Simulation summary

trigonal MoP (space group No. 156), Hf-on-Mo substitution, 1 in 18; r²SCAN; density of states N(E) averaged over approximately E<sub>F</sub> ± 0.4 eV 0.410 states/eV per atom
tetragonal ZnCN<sub>2</sub> (space group No. 122), (1 1 0) slab, 15.5 Å film; PBEsol; electron affinity 3.09 eV
orthorhombic InGaNSb (space group No. 31), Si-on-N substitution, 1 in 8; LDA (remark: doubtful: it includes the strain energy of another functional's geometry); substitutional energy 0.47 eV
delafossite LaCuO2 (space group R-3m), Ti substituting for Cu, 1 in 8; PBEsol (remark: doubtful); substitutional energy -0.20 eV